Y3MnNi8 (space group R3m), (01-12) surface; r2SCAN; surface energy per unit area: 1.78 J/m²
monoclinic YbBO$_3$(31$\bar{1}$) surface (space group C2/c, no. 15); r2SCAN; surface energy per unit area: 0.92 J/m²
tetragonal chromium titanium niobium oxide (CrTiNbO$_6$) (space group P$\bar{4}$2$_1$m, no. 113), (110) surface plane; r2SCAN+U; surface energy per unit area: 0.87 J/m²
tetragonal intermetallic Co$_8$Pt(110) surface (space group I4/mmm, no. 139); r2SCAN; surface energy per unit area: 2.26 J/m²
triclinic Cs$_2$TiSnW$_2$O$_8$(AsO$_4$)$_2$(2$\bar{1}$2) surface (space group P1, no. 1); r2SCAN; surface energy per unit area: 0.43 J/m²
orthorhombic BeSiN$_2$(110) surface (space group Pca2$_1$, no. 29); r2SCAN+rVV10; surface energy per unit area: 2.72 J/m²
monoclinic AgBO$_2$(010) surface (space group Cc, no. 9); r2SCAN; surface energy per unit area: 0.59 J/m²
post-perovskite Al$_2$O$_3$(111) surface; r2SCAN (remark: perhaps lowered by a distortion); surface energy per unit area: 0.79 J/m² [lab value: Al2O3 (phase not stated): mean surface energy = 0.905 J/m² (polycrystal)]